Simulation summary

## hexagonal Cr$_4$GeAsN$_2$ [P$\bar{6}$m2, hexagonal]
DFT-r2SCAN results
bulk modulus: 158 GPa

## tetragonal CsNaTe [P4/nmm, tetragonal]
r²SCAN+rVV10 results
bulk modulus: 18 GPa